| formula | space group | system | method | remark | mean electron effective mass [m_e] |
|---|---|---|---|---|---|
| LaScS3 (lanthanum scandium sulfide) | Pnma, orthorhombic | (010) biaxial strain, ε = -2.25% | DFT-PBE | - | 0.51 |
| YCuSe2 | P21/c | +3% biaxial strain in the (100) plane, other dimensions held | DFT-PBEsol | - | 0.19 |
| InAlO3 (indium aluminum oxide) | P63/mmc, hexagonal | (0001) biaxial strain, ε = +1% | DFT-PBEsol | - | 0.26 |
| TaVO5 (tantalum vanadium oxide) | Pnma, orthorhombic | (001) biaxial strain, ε = -3.6% | DFT-PBEsol | - | 0.72 |
| Ge3Si7 | Imm2, orthorhombic | (001) biaxial strain, ε = -1.6% | DFT-PBEsol | doubtful: the gap is so narrow that the bands may be inverted | 0.26 |
| AlB3N4 | Imm2 | at 6 GPa | GFN1-xTB (tight binding) | doubtful: the gap is so narrow that the bands may be inverted | 0.56 |
| Sr2ZrTiO6 (strontium zirconium titanium oxide) | Fm-3m, cubic | (111) biaxial strain, ε = -2% | DFT-r2SCAN | - | 0.60 |
| CaCdBr4 (calcium cadmium bromide) | P2/m, monoclinic | - | PBE+D3(BJ) | - | 0.37 |
| Sr2SnTiO6 (strontium tin titanium oxide) | P4/mmm, tetragonal | - | DFT-PBEsol | doubtful | 0.64 |
| Sc3TaO7 (scandium tantalum oxide) | C2221, orthorhombic | (010)-plane biaxial strain: +1.6%, cell clamped out of plane | DFT-PBE | - | 1.45 |
| TaSbO5 | P2/m, monoclinic | - | DFT-PBEsol | - | 0.29 |
| Mn2P2O7 (manganous pyrophosphate) | P21/c, monoclinic | (001) biaxial strain, ε = -0.8% | RPBE | not the ground state | 3.50 |
| ScGaO3 (scandium gallium oxide) | C2/m, monoclinic | at the lattice parameters of LuGaO3 | DFT-PBEsol | - | 0.40 |
| α-LiFeO2-type lithium indate | - | (001) biaxial strain, ε = +1.5% | DFT-PBEsol | - | 0.30 |
| Na3ZnCl5 | I4/mcm | - | DFT (LDA) | - | 0.37 |
| PbSi3C4 | Amm2, orthorhombic | - | revPBE+D3(BJ) | - | 0.30 |
| WMo3O8 | P-6m2 | +2% uniaxial strain along [1-100] | DFT (LDA) | - | 0.64 |
| delafossite copper(I) aluminate | R-3m, rhombohedral | (0001)-plane biaxial strain: +1.6%, cell clamped out of plane | DFT-PBE | - | 0.67 |
| CdSnSiGeO7 | P1 | - | DFT-PBEsol | - | 0.30 |
| Cd4TeS3 | P-43m, cubic | uniaxial strain ε = +1.6% along [111] | DFT-PBEsol | - | 0.08 |
| W2Mo2SSe7 | P3m1, trigonal | - | GFN1-xTB (tight binding) | doubtful | 1.06 |
| Ga3Al5N8 (gallium aluminum nitride) | Cm, monoclinic | (001)-plane biaxial strain: -1.5%, cell clamped out of plane | DFT-PBE | - | 0.31 |
| MgBeZn2S4 (magnesium beryllium zinc sulfide) | R3m, rhombohedral | uniaxial strain ε = +2.4% along [1-100] | DFT-PBEsol | - | 0.22 |
| aragonite-type lead(II) carbonate | - | (001)-plane biaxial strain: +2%, cell clamped out of plane | DFT-PBE | - | 0.68 |